Task: estimate the LDA result for a bilayer of α-In2Se3-type Ga2S3 (fourfold side down) on α-In2Se3-type Ga2S3 (fourfold side up) in AcBbA AbBcA stacking (sites labeled bottom to top, uppercase for anions and lowercase for cations) (remark: not checked against measurements).
Answer: stacking energy relative to AcBbA BcCaB 55.07 meV per unit cell and interlayer gap Δz between the interfacial atomic planes 3.764 Å

Q: What does HSE06-D3(BJ) on r2SCAN+rVV10 geometries give for a bilayer of α-In2Se3 (fourfold side down) on α-In2Se3 (fourfold side up) midway between AcBbA BcCaB and AcBbA CaAbC stacking (-4% in-plane biaxial strain, sites labeled bottom to top, uppercase for anions and lowercase for cations) (remark: not checked against measurements; a layer's own planes slip at some shifts, so it may keep its form only by symmetry; sensitive to the layer spacing, which this method didn't relax)?
A: The stacking energy relative to AcBbA BcCaB is 25.06 meV per unit cell.

Q: What does optB86b-vdW give for a bilayer of α-In2Se3-type In2S3 (fourfold side down) on α-In2Se3-type In2S3 (fourfold side up) in AcBbA AbBcA stacking (sites lettered from the bottom, anions in capitals) (remark: not checked against measurements; a layer's own planes slip at some shifts, so it may keep its form only by symmetry; sensitive to the choice of valence shells)?
A: The stacking energy relative to AcBbA BcCaB is 92.43 meV per unit cell and the interlayer gap Δz between the interfacial atomic planes is 3.685 Å.

Q: What does r2SCAN+rVV10 give for a bilayer of α-In2Se3-type Ga2Se3 (fourfold side down) on α-In2Se3-type Ga2Se3 (fourfold side up) in AcBbA AbBcA stacking (sites labeled bottom to top, uppercase for anions and lowercase for cations) (remark: not checked against measurements)?
A: The stacking energy relative to AcBbA BcCaB is 72.56 meV per unit cell and the interlayer gap Δz between the interfacial atomic planes is 3.978 Å.